First-principles data

At the r2SCAN+rVV10 level, Ba6SbP3 [P21/m, #11] shows an average Ba vibrational frequency ω_av of 78 1/cm, an average Sb vibrational frequency ω_av of 83 1/cm and an average P vibrational frequency ω_av of 179 1/cm.